According to r2SCAN+rVV10, Li2PtSn [F-43m] has a net magnetic moment μ of 0.00 Bohr magnetons per atom.
According to DFT-r2SCAN, Bi2Pb3Si3O12 [P21] has a net magnetic moment μ of 0.00 Bohr magnetons per atom.
At the DFT-r2SCAN level, GaCaSr4Si2 [I4/mcm] shows a net magnetic moment μ of 0.00 Bohr magnetons per atom.
According to DFT-r2SCAN, PbPdLa [P-62m] has a net magnetic moment μ of 0.00 Bohr magnetons per atom.
At the DFT-r2SCAN level, AuMg3 [P213] shows a net magnetic moment μ of 0.00 Bohr magnetons per atom.
At the r2SCAN+rVV10 level, Na4BaP2 [R-3m] shows a net magnetic moment μ of 0.00 Bohr magnetons per atom.
At the HSEsol level, Cs2P2S6 [Immm] shows a net magnetic moment μ of 0.00 Bohr magnetons per atom.
At the DFT (LDA) level, Zr3Mg7As4Se6 [R-3m] shows a net magnetic moment μ of 0.00 Bohr magnetons per atom.
According to r2SCAN+U, Li3Fe2O6 [Fdd2] has a net magnetic moment μ of 0.00 Bohr magnetons per atom.
At the DFT-PBEsol level, Be5ScC3F [R3m] shows a net magnetic moment μ of 0.00 Bohr magnetons per atom.
According to DFT-r2SCAN, IrLaAs [I41md] has a net magnetic moment μ of 0.00 Bohr magnetons per atom.
According to r2SCAN+rVV10, Hg2WP2S2 [P3m1] has a net magnetic moment μ of 0.00 Bohr magnetons per atom.
According to DFT-r2SCAN, PdNiS2 [P-4m2] has a net magnetic moment μ of 0.00 Bohr magnetons per atom.
According to DFT-r2SCAN, Ba2LiRbSCl4 [I4/mcm] has a net magnetic moment μ of 0.00 Bohr magnetons per atom.
According to DFT-PBE, Ba2Ge [P42/mnm] has a net magnetic moment μ of 0.00 Bohr magnetons per atom.
According to DFT-r2SCAN, cubic aluminium antimonide has a net magnetic moment μ of 0.00 Bohr magnetons per atom.
According to r2SCAN+rVV10, Tl2CdTe4 [I-4] has a net magnetic moment μ of 0.00 Bohr magnetons per atom.
At the DFT-r2SCAN level, CoFe3P2 [Amm2] shows a net magnetic moment μ of 0.92 Bohr magnetons per atom.
At the DFT-r2SCAN level, Ti3MgLi2O8 [R-3m] shows a net magnetic moment μ of 0.00 Bohr magnetons per atom.
According to r2SCAN+U, CrSc2O5 [Imm2] (remark: the magnetic order is undecided) has a net magnetic moment μ of 0.25 Bohr magnetons per atom.
At the r2SCAN+rVV10 level, K3ON3 [P4/mmm] shows a net magnetic moment μ of 0.00 Bohr magnetons per atom.
At the DFT-r2SCAN level, Cs2NaHoS3 [C2/m] (remark: 4f moments left out) shows a net magnetic moment μ of 0.00 Bohr magnetons per atom.
According to DFT-HSE06, Y2LuO4F [C2/m] has a net magnetic moment μ of 0.00 Bohr magnetons per atom.
According to DFT-r2SCAN, InGaTe2 [P-3m1] has a net magnetic moment μ of 0.00 Bohr magnetons per atom.
According to DFT-r2SCAN, Sn3CaSr5 [Imm2] has a net magnetic moment μ of 0.00 Bohr magnetons per atom.
At the DFT-r2SCAN level, ZnLa2BaS5 [I4/mcm] shows a net magnetic moment μ of 0.00 Bohr magnetons per atom.
At the DFT-PBE level, Au2Mn [Cmmm] shows a net magnetic moment μ of 1.41 Bohr magnetons per atom. Measurements on Au2Mn (tetragonal, I4/mmm) find a saturation moment per atom of 1.13 μB (in a saturating field, field-induced ferromagnetic state, fields up to 300 kOe, pulsed-field magnetization).
According to DFT-PBE, Ir6Ta7B7 [P-6] has a net magnetic moment μ of 0.00 Bohr magnetons per atom.
At the DFT-r2SCAN level, TlBa4Cu3O8 [P4/mnc] shows a net magnetic moment μ of 0.00 Bohr magnetons per atom.
At the DFT-r2SCAN level, BaK2Ge4 [R3m] shows a net magnetic moment μ of 0.00 Bohr magnetons per atom.
At the r2SCANh level, Mg2CaSb2 [P-3m1] shows a net magnetic moment μ of 0.00 Bohr magnetons per atom.
At the DFT-r2SCAN level, A15 IrMo3 shows a net magnetic moment μ of 0.00 Bohr magnetons per atom.